Calculated properties

formula  space group  case  method  remark  result
Cs2CaCl2I2  I4/mmm  (100) surface, 5.4 Å film  DFT-PBEsol  -  ionization potential (IP) 5.72 eV
double perovskite Sr2AlTaO6  Fm-3m  Te substituting for Ta, 1 in 4  DFT (r2SCAN)  -  calculated maximum gap around the Fermi energy 2.091 eV; calculated energy gap between occupied and unoccupied states 0.445 eV
orthorhombic Al4NP2As  Pmm2, No. 25  neutral vacant P site (site 2 of 2), cell size N_atoms = 32  vdW-DF  -  total spin magnetic moment of the cell 1 μ_B; maximum atom-resolved spin moment 0.148 μ_B
GaAl3N2As2  P1  -  DFT-PBEsol  -  DOS within ~0.4 eV of EF 0.066 states/eV per atom
sulphotsumoite (Bi3Te2S)  -  Li-for-Bi substitution (next to 6 Te), sublattice concentration 1/18  r2SCAN+rVV10  doubtful  energy of substitution -0.89 eV
gamma-CuTi-type TiAg  -  Mg-for-Ti substitution, sublattice concentration 1/16  DFT-PBEsol  doubtful  energy of substitution 0.76 eV
tetragonal CoNiCu  P4/nmm, No. 129  (100) facet, 4.9 Å thick layer  hybrid DFT (HSE06)  doubtful  E_vac − EF 4.13 eV
rhombohedral Cd3Zn4Te7  R3m, No. 160  Ga-for-Zn substitution (site 4 of 4), x_Ga = 25%  hybrid DFT (HSE06)  doubtful  calculated maximum gap around the Fermi energy 0.206 eV
Sn2Ge2S3Se5  P3m1  neutral Ge vacancy (next to 6 Se), 36-atom cell, from the pure elements  optB88-vdW  -  energy of formation 2.02 eV
rhombohedral ScZr2Rh4Zn  R-3m, No. 166  (11-20) facet, 6.7 Å thick layer  hybrid DFT (HSE06)  doubtful: it includes the strain energy of another functional's geometry  E_surf 1.81 J/m²
orthorhombic Be4FeRu3Si4  Imm2, No. 44  -  DFT (r2SCAN)  -  V/N 10.8 Å^3/atom
MgCd3S2Se2  R3m  (11-20) surface, 4.2 Å film  HSE03  -  calculated energy band gap 3.01 eV
trigonal HfTiN  P3m1, No. 156  (11-20) facet, 6.2 Å thick layer  hybrid DFT (HSE06)  -  E_vac − EF 3.12 eV
tetragonal Pt3Ni2Au  P4/mmm, No. 123  (110) facet, 3.9 Å thick layer  v2-sregTM  -  E_vac − EF 5.46 eV
tetragonal KGaPo2  I4/mcm, No. 140  -  r2SCAN+D3(BJ)-ATM  -  E_form -0.65 eV per atom
Sr2Pd4GeBi3  P-4m2  neutral Bi vacancy (5-fold site), 30-atom cell, from the pure elements  hybrid DFT (HSE06)  doubtful: it includes the strain energy of another functional's geometry  energy of formation 2.19 eV
orthorhombic Ta4TiPt3  Cmmm, No. 65  -  vdW-DF3-opt2  doubtful: it includes the strain energy of another functional's geometry  excess enthalpy over a mechanical mixture of Cmmm Ta5Pt3 and Cmmm Ti5Pt3 -1.411 meV per atom
monoclinic Sc3AsSe  P2_1/m, No. 11  -  hybrid DFT (HSE06)  doubtful: it includes the strain energy of another functional's geometry  E_form -1.34 eV per atom
orthorhombic SrThBr6  Pmma, No. 51  -  PET-OMat-S+D3(BJ) (machine-learned potential)  -  E_form -2.18 eV per atom
monoclinic TeS2  C2, No. 5  2D form, 1-layer-thick film  HSE06+D3  -  average nearest-neighbor distance 2.175 angstrom; out-of-plane distance between the outermost atoms 1.532 angstrom; cell length a 4.337 angstrom; lattice parameter b 4.801 angstrom
SbS2  -  Bi-for-S substitution (next to 1 Sb) in a sheet, sublattice concentration 1/20  DFT (LDA)  -  total spin magnetic moment of the cell 0.982 μ_B; maximum atom-resolved spin moment 0.131 μ_B
monoclinic Sr2SbAsO6  C2/m, No. 12  -  SevenNet-l3i5 (machine-learned potential)  doubtful: the cell and its end members may not have kept one structure  excess enthalpy over a mechanical mixture of C2/m SrSbO3 and C2/m SrAsO3 -10.87 meV per atom
trigonal Ni3Au2CuSn6  P-31m, No. 162  (10-10) facet, 6.1 Å thick layer  DFT (r2SCAN)  -  E_vac − EF 4.39 eV
tetragonal CrPd5Te  P4/mmm, No. 123  S-for-Te substitution, sublattice concentration 1/4  MACE-MPA-0 (machine-learned potential)  not the ground state  energy of substitution 0.83 eV